Simulation summary

C12H12N6O4 (space group P-1); r²SCAN+rVV10; C 2p orbital occupancy per atom 2.7; barycentre of the filled part of the C 2p band referenced to the valence band edge E_v -4.73 eV; H 1s orbital occupancy per atom 0.7; barycentre of the filled part of the H 1s band referenced to the valence band edge E_v -5.00 eV; O 2p orbital occupancy per atom 4.5; barycentre of the filled part of the O 2p band referenced to the valence band edge E_v -3.41 eV
F6HgInLi (space group No. 102); r²SCAN; Hg 5d orbital occupancy per atom 9.9; barycentre of the filled part of the Hg 5d band referenced to the valence band edge E_v -3.52 eV; In 5s orbital occupancy per atom 0.4; barycentre of the filled part of the In 5s band referenced to the valence band edge E_v -4.91 eV; In 5p orbital occupancy per atom 0.5; barycentre of the filled part of the In 5p band referenced to the valence band edge E_v -3.26 eV
As2S4Sn3Te2 (space group No. 166); r²SCAN+rVV10; Sn 5s orbital occupancy per atom 1.9; barycentre of the filled part of the Sn 5s band referenced to the valence band edge E_v -6.00 eV; Sn 5p orbital occupancy per atom 1.7; As 4s orbital occupancy per atom 1.9; barycentre of the filled part of the As 4s band referenced to the valence band edge E_v -11.02 eV; As 4p orbital occupancy per atom 2.9
CdPuSb2 (space group No. 129); r²SCAN+rVV10; Pu 6d orbital occupancy per atom 2.6; Pu 5f orbital occupancy per atom 5.6; E_F-referenced center of mass of the occupied Pu 5f partial DOS -0.79 eV; Cd 4d orbital occupancy per atom 10; E_F-referenced center of mass of the occupied Cd 4d partial DOS -9.92 eV; Sb 5s orbital occupancy per atom 1.5
C12H8O4N2 (space group No. 2); r²SCAN+rVV10; N 2p orbital occupancy per atom 3.6; barycentre of the filled part of the N 2p band referenced to the valence band edge E_v -3.07 eV
Ga5La3O14Zr (space group No. 150); r²SCAN; Ga 4p orbital occupancy per atom 0.8; barycentre of the filled part of the Ga 4p band referenced to the valence band edge E_v -2.86 eV; Zr 4d orbital occupancy per atom 1.7; barycentre of the filled part of the Zr 4d band referenced to the valence band edge E_v -2.61 eV; O 2p orbital occupancy per atom 4.9; barycentre of the filled part of the O 2p band referenced to the valence band edge E_v -1.63 eV
HfMn2Nb (space group No. 139); r²SCAN; Hf 5d orbital occupancy per atom 3.2; E_F-referenced center of mass of the occupied Hf 5d partial DOS -1.96 eV; Nb 4d orbital occupancy per atom 4.6; E_F-referenced center of mass of the occupied Nb 4d partial DOS -1.78 eV; Mn 3d orbital occupancy per atom 5.6; E_F-referenced center of mass of the occupied Mn 3d partial DOS -2.49 eV
half-Heusler NiSbTm; r²SCAN; Tm 5d orbital occupancy per atom 2.3; barycentre of the filled part of the Tm 5d band referenced to the valence band edge E_v -2.84 eV; Ni 3d orbital occupancy per atom 8.9; barycentre of the filled part of the Ni 3d band referenced to the valence band edge E_v -1.95 eV; Sb 5s orbital occupancy per atom 1.5; barycentre of the filled part of the Sb 5s band referenced to the valence band edge E_v -10.14 eV